DFT results

calcium borohydride (space group P42/m, tetragonal)
functional: r2SCAN shifted to the HSE06 gap
direct optical absorption onset E_onset at 1 μm⁻¹: 6.83 eV
calculated energy difference ΔE (absorption onset minus band gap): 0.26 eV
direct optical absorption onset E_onset at 10 μm⁻¹: 7.13 eV
direct-transition absorption coefficient α(589 nm): 0.00 per μm
limiting efficiency of a 0.5-micrometre-thick solar cell based on the direct absorption spectrum: 0.0 %

C15H15N3OS (space group P-1, triclinic)
functional: r2SCAN+rVV10 shifted to the HSE06 gap
direct optical absorption onset E_onset at 1 μm⁻¹: 3.39 eV
calculated energy difference ΔE (absorption onset minus band gap): 0.09 eV
direct optical absorption onset E_onset at 10 μm⁻¹: 3.44 eV
direct-transition absorption coefficient α(589 nm): 0.00 per μm
limiting efficiency of a 0.5-micrometre-thick solar cell based on the direct absorption spectrum: 1.7 %

C20H13I (space group R-3, rhombohedral)
functional: r2SCAN+rVV10 shifted to the HSE06 gap
direct optical absorption onset E_onset at 1 μm⁻¹: 4.70 eV
calculated energy difference ΔE (absorption onset minus band gap): 0.73 eV
direct optical absorption onset E_onset at 10 μm⁻¹: 4.77 eV
direct-transition absorption coefficient α(589 nm): 0.00 per μm
limiting efficiency of a 0.5-micrometre-thick solar cell based on the direct absorption spectrum: 0.0 %

NaAgCoBr4 (space group I-4)
functional: r2SCAN+U+rVV10 shifted to the HSE06 gap
direct optical absorption onset E_onset at 1 μm⁻¹: 3.68 eV
calculated energy difference ΔE (absorption onset minus band gap): 0.10 eV
direct optical absorption onset E_onset at 10 μm⁻¹: 4.38 eV
direct-transition absorption coefficient α(589 nm): 0.00 per μm
limiting efficiency of a 0.5-micrometre-thick solar cell based on the direct absorption spectrum: 0.6 %

Ag1 Be1 Cl3 (space group P21/c, monoclinic)
functional: r2SCAN+rVV10 shifted to the HSE06 gap
direct optical absorption onset E_onset at 1 μm⁻¹: 5.32 eV
calculated energy difference ΔE (absorption onset minus band gap): 0.60 eV
direct optical absorption onset E_onset at 10 μm⁻¹: 6.09 eV
direct-transition absorption coefficient α(589 nm): 0.00 per μm
limiting efficiency of a 0.5-micrometre-thick solar cell based on the direct absorption spectrum: 0.0 %

scandium niobate (space group I41/a, tetragonal)
functional: r2SCAN shifted to the HSE06 gap
direct optical absorption onset E_onset at 1 μm⁻¹: 5.23 eV
calculated energy difference ΔE (absorption onset minus band gap): 0.28 eV
direct optical absorption onset E_onset at 10 μm⁻¹: 5.34 eV
direct-transition absorption coefficient α(589 nm): 0.00 per μm
limiting efficiency of a 0.5-micrometre-thick solar cell based on the direct absorption spectrum: 0.0 %

CuS2O5 (space group C2/c)
functional: r2SCAN+rVV10 shifted to the HSE06 gap
direct optical absorption onset E_onset at 1 μm⁻¹: 3.16 eV
calculated energy difference ΔE (absorption onset minus band gap): 0.04 eV
direct optical absorption onset E_onset at 10 μm⁻¹: 3.17 eV
direct-transition absorption coefficient α(589 nm): 0.00 per μm
limiting efficiency of a 0.5-micrometre-thick solar cell based on the direct absorption spectrum: 2.5 %

Rb6I5Br (space group C2/m)
functional: r2SCAN+rVV10 shifted to the HSE06 gap
direct optical absorption onset E_onset at 1 μm⁻¹: 4.94 eV
calculated energy difference ΔE (absorption onset minus band gap): 0.02 eV
direct optical absorption onset E_onset at 10 μm⁻¹: 5.86 eV
direct-transition absorption coefficient α(589 nm): 0.00 per μm
limiting efficiency of a 0.5-micrometre-thick solar cell based on the direct absorption spectrum: 0.0 %

C8H8N2 (space group P212121, orthorhombic)
functional: r2SCAN+rVV10 shifted to the HSE06 gap
direct optical absorption onset E_onset at 1 μm⁻¹: 3.94 eV
calculated energy difference ΔE (absorption onset minus band gap): 0.09 eV
direct optical absorption onset E_onset at 10 μm⁻¹: 4.00 eV
direct-transition absorption coefficient α(589 nm): 0.00 per μm
limiting efficiency of a 0.5-micrometre-thick solar cell based on the direct absorption spectrum: 0.1 %

Br1 Cl1 O1 V1 (space group C2, monoclinic)
functional: r2SCAN+U+rVV10 shifted to the HSE06 gap
direct optical absorption onset E_onset at 1 μm⁻¹: 2.80 eV
calculated energy difference ΔE (absorption onset minus band gap): 0.01 eV
direct optical absorption onset E_onset at 10 μm⁻¹: 3.10 eV
direct-transition absorption coefficient α(589 nm): 0.00 per μm
limiting efficiency of a 0.5-micrometre-thick solar cell based on the direct absorption spectrum: 7.1 %

Cr2 Li1 O6 Ta1 (space group R3, rhombohedral)
functional: r2SCAN+U shifted to the HSE06 gap
direct optical absorption onset E_onset at 1 μm⁻¹: 4.45 eV
calculated energy difference ΔE (absorption onset minus band gap): 0.08 eV
direct optical absorption onset E_onset at 10 μm⁻¹: 4.65 eV
direct-transition absorption coefficient α(589 nm): 0.00 per μm
limiting efficiency of a 0.5-micrometre-thick solar cell based on the direct absorption spectrum: 0.0 %

Pb2(SO4)F2 (space group C2/c)
functional: r2SCAN shifted to the HSE06 gap
direct optical absorption onset E_onset at 1 μm⁻¹: 5.19 eV
calculated energy difference ΔE (absorption onset minus band gap): 0.14 eV
direct optical absorption onset E_onset at 10 μm⁻¹: 5.75 eV
direct-transition absorption coefficient α(589 nm): 0.00 per μm
limiting efficiency of a 0.5-micrometre-thick solar cell based on the direct absorption spectrum: 0.0 %

Ca1 I3 Rb1 (space group Cmcm, orthorhombic)
functional: r2SCAN+rVV10 shifted to the HSE06 gap
direct optical absorption onset E_onset at 1 μm⁻¹: 5.01 eV
calculated energy difference ΔE (absorption onset minus band gap): 0.37 eV
direct optical absorption onset E_onset at 10 μm⁻¹: 5.68 eV
direct-transition absorption coefficient α(589 nm): 0.00 per μm
limiting efficiency of a 0.5-micrometre-thick solar cell based on the direct absorption spectrum: 0.0 %

C9H11Br2NO2 (space group P-1)
functional: r2SCAN+rVV10 shifted to the HSE06 gap
direct optical absorption onset E_onset at 1 μm⁻¹: 4.17 eV
calculated energy difference ΔE (absorption onset minus band gap): 0.09 eV
direct optical absorption onset E_onset at 10 μm⁻¹: 5.87 eV
direct-transition absorption coefficient α(589 nm): 0.00 per μm
limiting efficiency of a 0.5-micrometre-thick solar cell based on the direct absorption spectrum: 0.0 %

Co1 K2 O8 Si3 (space group P1, triclinic)
functional: r2SCAN+U shifted to the HSE06 gap
direct optical absorption onset E_onset at 1 μm⁻¹: 4.81 eV
calculated energy difference ΔE (absorption onset minus band gap): 0.43 eV
direct optical absorption onset E_onset at 10 μm⁻¹: 6.70 eV
direct-transition absorption coefficient α(589 nm): 0.00 per μm
limiting efficiency of a 0.5-micrometre-thick solar cell based on the direct absorption spectrum: 0.0 %

Cs2 F4 O2 U1 (space group C2/m, monoclinic)
functional: r2SCAN shifted to the HSE06 gap + SOC
direct optical absorption onset E_onset at 1 μm⁻¹: 5.96 eV
calculated energy difference ΔE (absorption onset minus band gap): 1.24 eV
direct optical absorption onset E_onset at 10 μm⁻¹: 6.41 eV
direct-transition absorption coefficient α(589 nm): 0.00 per μm
limiting efficiency of a 0.5-micrometre-thick solar cell based on the direct absorption spectrum: 0.0 %

(NF4)(BF4) (space group Pbcm)
functional: r2SCAN+rVV10 shifted to the HSE06 gap
direct optical absorption onset E_onset at 1 μm⁻¹: 7.20 eV
calculated energy difference ΔE (absorption onset minus band gap): 0.12 eV
direct optical absorption onset E_onset at 10 μm⁻¹: 7.37 eV
direct-transition absorption coefficient α(589 nm): 0.00 per μm
limiting efficiency of a 0.5-micrometre-thick solar cell based on the direct absorption spectrum: 0.0 %

Ge1 Mg1 O4 Zn1 (space group Imma, orthorhombic)
functional: r2SCAN shifted to the HSE06 gap
direct optical absorption onset E_onset at 1 μm⁻¹: 4.83 eV
calculated energy difference ΔE (absorption onset minus band gap): 0.80 eV
direct optical absorption onset E_onset at 10 μm⁻¹: 5.35 eV
direct-transition absorption coefficient α(589 nm): 0.00 per μm
limiting efficiency of a 0.5-micrometre-thick solar cell based on the direct absorption spectrum: 0.0 %

ordered Mg0.5Zn0.5S (space group P-4m2, tetragonal)
functional: r2SCAN shifted to the HSE06 gap
direct optical absorption onset E_onset at 1 μm⁻¹: 3.83 eV
calculated energy difference ΔE (absorption onset minus band gap): 0.02 eV
direct optical absorption onset E_onset at 10 μm⁻¹: 4.84 eV
direct-transition absorption coefficient α(589 nm): 0.00 per μm
limiting efficiency of a 0.5-micrometre-thick solar cell based on the direct absorption spectrum: 0.2 %

Ba2 Hf1 S4 (space group Pnma, orthorhombic)
functional: r2SCAN+rVV10 shifted to the HSE06 gap
direct optical absorption onset E_onset at 1 μm⁻¹: 3.79 eV
calculated energy difference ΔE (absorption onset minus band gap): 0.44 eV
direct optical absorption onset E_onset at 10 μm⁻¹: 4.10 eV
direct-transition absorption coefficient α(589 nm): 0.00 per μm
limiting efficiency of a 0.5-micrometre-thick solar cell based on the direct absorption spectrum: 0.4 %

HfVO4F (space group C2/m)
functional: r2SCAN shifted to the HSE06 gap
direct optical absorption onset E_onset at 1 μm⁻¹: 4.57 eV
calculated energy difference ΔE (absorption onset minus band gap): 0.28 eV
direct optical absorption onset E_onset at 10 μm⁻¹: 4.72 eV
direct-transition absorption coefficient α(589 nm): 0.00 per μm
limiting efficiency of a 0.5-micrometre-thick solar cell based on the direct absorption spectrum: 0.0 %

tavorite-type iron fluorosulfate (space group C2/c, monoclinic)
functional: r2SCAN+U shifted to the HSE06 gap
direct optical absorption onset E_onset at 1 μm⁻¹: 3.89 eV
calculated energy difference ΔE (absorption onset minus band gap): 0.02 eV
direct optical absorption onset E_onset at 10 μm⁻¹: 4.00 eV
direct-transition absorption coefficient α(589 nm): 0.00 per μm
limiting efficiency of a 0.5-micrometre-thick solar cell based on the direct absorption spectrum: 0.1 %

F6 In1 Mn1 V1 (space group C2, monoclinic)
functional: r2SCAN+U shifted to the HSE06 gap
direct optical absorption onset E_onset at 1 μm⁻¹: 3.15 eV
calculated energy difference ΔE (absorption onset minus band gap): 0.05 eV
direct optical absorption onset E_onset at 10 μm⁻¹: 5.26 eV
direct-transition absorption coefficient α(589 nm): 0.00 per μm
limiting efficiency of a 0.5-micrometre-thick solar cell based on the direct absorption spectrum: 2.5 %

plutonium(III) phosphate (space group P21/c, monoclinic)
functional: r2SCAN shifted to the HSE06 gap
direct optical absorption onset E_onset at 1 μm⁻¹: 3.51 eV
calculated energy difference ΔE (absorption onset minus band gap): 0.03 eV
direct optical absorption onset E_onset at 10 μm⁻¹: 6.78 eV
direct-transition absorption coefficient α(589 nm): 0.00 per μm
limiting efficiency of a 0.5-micrometre-thick solar cell based on the direct absorption spectrum: 1.2 %

Na2LiNpBr6 (space group R3)
functional: r2SCAN+rVV10 shifted to the HSE06 gap
direct optical absorption onset E_onset at 1 μm⁻¹: 4.91 eV
calculated energy difference ΔE (absorption onset minus band gap): 1.17 eV
direct optical absorption onset E_onset at 10 μm⁻¹: 5.05 eV
direct-transition absorption coefficient α(589 nm): 0.00 per μm
limiting efficiency of a 0.5-micrometre-thick solar cell based on the direct absorption spectrum: 0.1 %

At1 O8 Rb1 S2 (space group C2/m, monoclinic)
functional: r2SCAN shifted to the HSE06 gap
direct optical absorption onset E_onset at 1 μm⁻¹: 4.47 eV
calculated energy difference ΔE (absorption onset minus band gap): 0.48 eV
direct optical absorption onset E_onset at 10 μm⁻¹: 4.61 eV
direct-transition absorption coefficient α(589 nm): 0.00 per μm
limiting efficiency of a 0.5-micrometre-thick solar cell based on the direct absorption spectrum: 0.0 %

As1 O5 Pu1 Tl1 (space group C2/c, monoclinic)
functional: r2SCAN shifted to the HSE06 gap
direct optical absorption onset E_onset at 1 μm⁻¹: 3.16 eV
calculated energy difference ΔE (absorption onset minus band gap): 0.39 eV
direct optical absorption onset E_onset at 10 μm⁻¹: 3.28 eV
direct-transition absorption coefficient α(589 nm): 0.00 per μm
limiting efficiency of a 0.5-micrometre-thick solar cell based on the direct absorption spectrum: 2.9 %

Br1 C2 N2 Ni1 Rb1 (space group I4/mmm, tetragonal)
functional: r2SCAN shifted to the HSE06 gap
direct optical absorption onset E_onset at 1 μm⁻¹: 3.83 eV
calculated energy difference ΔE (absorption onset minus band gap): 0.24 eV
direct optical absorption onset E_onset at 10 μm⁻¹: 3.83 eV
direct-transition absorption coefficient α(589 nm): 0.00 per μm
limiting efficiency of a 0.5-micrometre-thick solar cell based on the direct absorption spectrum: 0.2 %

C12H7N3OS (space group Cc)
functional: r2SCAN+rVV10 shifted to the HSE06 gap
direct optical absorption onset E_onset at 1 μm⁻¹: 3.91 eV
calculated energy difference ΔE (absorption onset minus band gap): 0.02 eV
direct optical absorption onset E_onset at 10 μm⁻¹: 3.93 eV
direct-transition absorption coefficient α(589 nm): 0.00 per μm
limiting efficiency of a 0.5-micrometre-thick solar cell based on the direct absorption spectrum: 0.1 %

K3 O3 Se1 V1 (space group R3c, rhombohedral)
functional: r2SCAN shifted to the HSE06 gap
direct optical absorption onset E_onset at 1 μm⁻¹: 4.26 eV
calculated energy difference ΔE (absorption onset minus band gap): 0.00 eV
direct optical absorption onset E_onset at 10 μm⁻¹: 4.30 eV
direct-transition absorption coefficient α(589 nm): 0.00 per μm
limiting efficiency of a 0.5-micrometre-thick solar cell based on the direct absorption spectrum: 0.0 %

C12H12HgI2N2 (space group P-1, triclinic)
functional: r2SCAN+rVV10 shifted to the HSE06 gap
direct optical absorption onset E_onset at 1 μm⁻¹: 3.54 eV
calculated energy difference ΔE (absorption onset minus band gap): 0.34 eV
direct optical absorption onset E_onset at 10 μm⁻¹: 3.90 eV
direct-transition absorption coefficient α(589 nm): 0.00 per μm
limiting efficiency of a 0.5-micrometre-thick solar cell based on the direct absorption spectrum: 1.3 %

chantalite (CaAl2SiO4(OH)4)
functional: r2SCAN shifted to the HSE06 gap
direct optical absorption onset E_onset at 1 μm⁻¹: 7.22 eV
calculated energy difference ΔE (absorption onset minus band gap): 0.52 eV
direct optical absorption onset E_onset at 10 μm⁻¹: 7.79 eV
direct-transition absorption coefficient α(589 nm): 0.00 per μm
limiting efficiency of a 0.5-micrometre-thick solar cell based on the direct absorption spectrum: 0.0 %